DFT (r2SCAN) predicts that Cd_Ag (14-fold site) in trigonal Mg4Au2Ag3 [No. 164] (1 in 12) has a lattice constant a of 4.620 Å, a lattice constant c of 8.695 Å, a mean distance from the doped site to its 14 nearest neighbours of 3.092 Å and a change in volume per atom of 0.697 %.
DFT (r2SCAN) gives L12 Ag3Au a lattice constant a of 4.110 Å, a density of 12.46 g/cm³, a mean distance to the nearest neighbour of 2.906 Å and a mean distance from Au to its 12 nearest neighbours of 2.906 Å.